Simulation summary

Zr2V3Al (R-3m), neutral V vacancy, 24-atom cell, from the pure elements / PET-OMAD-S (machine-learned potential) / defect formation energy 1.55 eV